With HSE06 on r2SCAN geometries, we obtain for an O atom (bonded to 1 In, 1 Ga and 1 Zn; 2.93 Å from the defect) at an O vacancy holding two H (charge +2; as one H on metal and a hydroxyl; the missing O was bonded to 1 In, 1 Ga and 1 Zn; nearest metals Ga at 1.6 Å, Zn at 2.0 Å, Zn at 3.0 Å, In at 3.0 Å and In at 3.6 Å) in low-density amorphous InGaZnO4 (5.24 g/cm³) (remark: such values missed their lab check; a learned potential made the glass) a ¹⁷O quadrupolar coupling constant C_Q of 5.50 MHz.